DFT results

We ran HSE06 hybrid DFT on Ba2IrS6 (Fm-3m) and found that its electronic density of states near the Fermi level (within about 0.2 eV) is 0.901 states/eV per atom.
When BaSrTe$_{4}$Tl$_{4}$ (P2/m) is calculated with HSE06 hybrid DFT, the calculated band-gap energy is 1.54 eV.
When I$_{2}$La$_{2}$Sn (R-3m) is calculated with PET-OMat-S+D3(BJ) (machine-learned potential), the enthalpy of formation is -1.39 eV per atom.
We ran PET-OMat-S+D3(BJ) (machine-learned potential) on Be$_{4}$Se$_{5}$Zn (I-4m2) and found that its bulk modulus is 77 GPa.